* VWN2 (Imm2), (100) surface, 7.0 Å film: DFT-r2SCAN surface energy per unit area 2.8 J m⁻²
* Ba2ZrTiO6 (Cm), neutral Li interstitial (Li_i), 30-atom cell, chemical potentials of the pure elements: r²SCAN+rVV10 energy of formation 1.2 eV
* In2AlSb2As (11-20) (P3m1), film 11.1 angstroms in thickness: DFT (LDA) electron affinity (EA) 4.2 eV
* CaF2-type CoSi2: DFT-PBEsol mean density of states in a window of roughly ±0.2 eV centred on EF 0.355 states/eV per atom, Fermi velocity averaged over the Fermi surface 7.299 10⁵ m/s
* CoNiSi4 (R-3m), neutral Co antisite on the Ni site (Co_Ni), 24-atom cell, chemical potentials of the pure elements: RPBE (remark: doubtful: it includes the strain energy of another functional's geometry) energy of formation -0.3 eV
* Zr2NiZnAl2 (010) (C2/m), film 7.6 angstroms in thickness: DFT (LDA) (remark: doubtful: it includes the strain energy of another functional's geometry) surface energy per unit area 2.2 J m⁻²
* AgTiGe, (10-10) film, about 12 Å thick (on the ordered crystal's own axes), with Zn for the outermost Ag: WC magnetization M 0.1 μ_B/atom
* Ca2AsCl (P3m1), neutral Ca vacancy (V_Ca) (4-fold site), biaxial ε∥ = +1.5%, (0001) plane in the ordered lattice's basis, cell size 36 atoms: DFT-PBEsol highest spin moment of any atom 0.176 μ_B
* WC-type NbN (11-20), film 8.8 angstroms in thickness: DFT-PBE work function Φ 4.0 eV [lab value: NbN (phase not stated): work function 3.92 eV]
* wurtzite AlN (P63mc), (10-10) surface, 13.6 Å film: MEAM (force field) surface energy per unit area 1.6 J m⁻²
* HfSSe (P21/m), 2D slab, 1 ML: DFT-r2SCAN (remark: doubtful: it includes the strain energy of another functional's geometry) E_f -1.7 eV per atom
* AlBNAs (010) (Cm), film 5.3 angstroms in thickness: DFT-PBEsol surface energy per unit area 0.6 J m⁻²